{"compound": "molybdenum ditelluride (MoTe₂)", "space_group": "P6̄m2, No. 187", "method": "r2SCAN and r2SCAN+rVV10", "largest linear electro-optic coefficient [pm/V]": 0.06, "max. electro-optic FOM (n³r) [pm/V]": 5.00, "highest n³r normalized by the relative permittivity in the field direction [pm/V]": 0.25}
{"compound": "K3MnCrO8", "space_group": "R3m", "method": "r2SCAN", "largest linear electro-optic coefficient [pm/V]": 26.9, "max. electro-optic FOM (n³r) [pm/V]": 168, "highest n³r normalized by the relative permittivity in the field direction [pm/V]": 29.4}
{"compound": "HgBeSe2", "space_group": "I-42d", "method": "r2SCAN", "largest linear electro-optic coefficient [pm/V]": 11.6, "max. electro-optic FOM (n³r) [pm/V]": 273, "highest n³r normalized by the relative permittivity in the field direction [pm/V]": 15.3}
{"compound": "Si₂Se₃S", "space_group": "Cm, No. 8", "method": "r2SCAN and r2SCAN+rVV10", "largest linear electro-optic coefficient [pm/V]": 0.54, "max. electro-optic FOM (n³r) [pm/V]": 4.60, "highest n³r normalized by the relative permittivity in the field direction [pm/V]": 1.02}